an unsupported (-111) nanosheet comprising 5 cationic layers of m-ZrO2 (P21/c) (at +3% biaxial strain, bare) was studied in r²SCAN+rVV10 (remark: not checked against measurements), where its bulk in-plane stress parallel to the 6.96 Å cell axis at the film's strain (negative if compressive) equals 8.79 GPa, its bulk in-plane stress normal to the 6.96 Å cell axis at the film's strain (negative if compressive) equals 10.78 GPa, its absolute off-diagonal in-plane stress σxy of the equally strained bulk crystal (x ∥ 6.96 Å lattice vector) equals 1.41 GPa, its in-plane surface stress τ in the direction of the 6.96 Å cell vector (positive in tension) equals 4.20 N/m, its in-plane surface stress normal to the 6.96 Å lattice vector (positive = tensile) equals 2.11 N/m and its shear surface stress abs(f12) (axis 1 along the 6.96 Å lattice vector) equals 0.08 N/m.